DFT results

At the r2SCAN+rVV10 level, a cluster of 2 Ir atoms on α-cristobalite SiO2(101) with 4.9 surface Cl per nm² (lowest in energy among the flat-lying isomers) (remark: an atom lies within the surface) shows a d_min(Ir-Ir) in the cluster of 2.31 angstrom, a d_min to surface O of 2.15 angstrom, a total Bader charge of the cluster of -0.18 e, a Hirshfeld net spin population N↑ − N↓ of the cluster of 1.9 Bohr magnetons and an E_adh (vs. isolated cluster at its as-adsorbed geometry, positive if bound) of 1.53 eV.